Calculations on H_O point defect in a-Al₂O₃ sandwiched by Ru(0001) contacts (in a-Al₂O₃, 8.1 Å from the outermost atomic plane of the electrode at interface 1, coordinated by 3 Al, 10.5×10¹³ cm⁻²) with hybrid DFT (HSE06) (remark: one site in one model; includes another atom's leaving its site; run without spin) yield a Bader electrons gained by the electrode from the defect of 0.60, a minimum bond length at the H atom (H–Al bond) of 1.720 Å and a QTAIM atomic charge of H of -0.78 e. Calculations on Nb on Hf's site in a stack of amorphous HfO2 between TiN(001) electrodes (2.1 Å from the electrode's outer plane at interface 1, at a site bonded to 1 N + 5 O, 8.6×10¹³ per cm²) with DFT (r2SCAN) (remark: one site in one model) yield a Bader electrons gained by the electrode from the defect of -0.28, a minimum bond length at the Nb atom (Nb–O bond) of 1.940 Å and a QTAIM atomic charge of Nb of 2.16 e.